Calculated properties

r2SCAN meta-GGA predicts that Co2HfIn in Fm-3m has a d<sub>NN</sub>(Co–Hf) of 2.71 Å and a d<sub>NN</sub>(Co–In) of 2.71 Å.
r2SCAN meta-GGA gives Sr<sub>3</sub>MgSn<sub>6</sub> in R-3c a nearest-neighbour Sn–Sn distance of 2.82 Å, a d<sub>NN</sub>(Mg–Sn) of 3.10 Å and a d<sub>NN</sub>(Sr–Sn) of 3.37 Å.
r2SCAN meta-GGA predicts that MgPd<sub>2</sub>In<sub>2</sub> in P-3m1 has a d<sub>NN</sub>(Mg–Pd) of 2.73 Å and a d<sub>NN</sub>(Pd–In) of 2.74 Å.
r2SCAN meta-GGA gives TiMnAl<sub>2</sub> in P4/mmm a d<sub>NN</sub>(Mn–Al) of 2.66 Å and a nearest-neighbour Ti–Ti distance of 2.80 Å.
r2SCAN+U predicts that barium cobalt vanadate in R-3 has a d<sub>NN</sub>(V–O) of 1.66 Å, a d<sub>NN</sub>(Co–O) of 2.07 Å and a d<sub>NN</sub>(Ba–O) of 2.96 Å.
r2SCAN meta-GGA predicts that Mg<sub>3</sub>In<sub>4</sub>Ga<sub>2</sub> in C2/c has a nearest-neighbour Ga–Ga distance of 2.57 Å, a d<sub>NN</sub>(Mg–Ga) of 2.84 Å and a d<sub>NN</sub>(In–Ga) of 2.94 Å.
r2SCAN+rVV10 predicts that NaNpI<sub>6</sub> in R-3 has a d<sub>NN</sub>(Np–I) of 2.93 Å and a d<sub>NN</sub>(Na–I) of 3.17 Å.
r2SCAN meta-GGA predicts that K<sub>2</sub>TlAl<sub>3</sub>F<sub>12</sub> in R-3m has a d<sub>NN</sub>(Al–F) of 1.75 Å, a d<sub>NN</sub>(K–F) of 2.62 Å and a d<sub>NN</sub>(Tl–F) of 2.70 Å.
r2SCAN+rVV10 gives LaSn<sub>2</sub>Te<sub>4</sub> in Cmcm a d<sub>NN</sub>(Sn–Te) of 3.01 Å and a d<sub>NN</sub>(La–Te) of 3.18 Å.
r2SCAN meta-GGA predicts that CaPdO(AsO4) in P-1 has a d<sub>NN</sub>(As–O) of 1.66 Å, a d<sub>NN</sub>(Pd–O) of 1.88 Å and a d<sub>NN</sub>(Ca–O) of 2.32 Å.
r2SCAN+rVV10 gives CsTlGeTe<sub>5</sub> in I4/mcm a d<sub>NN</sub>(Ge–Te) of 2.61 Å, a nearest-neighbour Te–Te distance of 3.06 Å, a d<sub>NN</sub>(Tl–Te) of 3.52 Å and a d<sub>NN</sub>(Cs–Tl) of 3.84 Å.
r2SCAN+U+rVV10 gives Cs<sub>2</sub>NiAuO<sub>4</sub> in Fdd2 a d<sub>NN</sub>(Ni–O) of 1.78 Å, a d<sub>NN</sub>(Au–O) of 1.99 Å and a d<sub>NN</sub>(Cs–O) of 2.78 Å.
r2SCAN+U gives CaMnF<sub>6</sub> in Fm-3m a d<sub>NN</sub>(Mn–F) of 1.81 Å and a d<sub>NN</sub>(Ca–F) of 2.24 Å.
r2SCAN meta-GGA gives BiGaRuO6 in P42nm a d<sub>NN</sub>(Ru–O) of 1.95 Å, a d<sub>NN</sub>(Ga–O) of 1.97 Å and a d<sub>NN</sub>(Bi–O) of 2.13 Å.
r2SCAN meta-GGA predicts that ScZr<sub>2</sub> in P6/mmm has a nearest-neighbour Zr–Zr distance of 2.89 Å and a nearest-neighbour Sc–Sc distance of 3.17 Å.
r2SCAN+rVV10 predicts that CeAgBiS<sub>4</sub> in Imma has a d<sub>NN</sub>(Ag–S) of 2.56 Å, a d<sub>NN</sub>(Ce–S) of 2.71 Å and a d<sub>NN</sub>(Bi–S) of 2.81 Å.